{"formula": "Ni2Si3Y2", "sg": "Cmcm", "xc": "r2SCAN meta-GGA", "mean Bader basin volume (Y) [Å³]": 14.4, "mean Bader basin volume (Ni) [Å³]": 14.3, "mean Bader basin volume (Si) [Å³]": 19.3}
{"formula": "Ga2H8KLi", "sg": "R-3", "xc": "r2SCAN meta-GGA", "quadrupole coupling size (Li) [MHz]": 0.010, "highest NQR line (Li) [MHz]": 0.005, "field gradient Vzz (Ga) [×10²¹ V/m²]": 1.15, "field gradient's asymmetry (Ga)": 0.00, "quadrupole coupling size (Ga) [MHz]": 4.76, "highest NQR line (Ga) [MHz]": 2.38}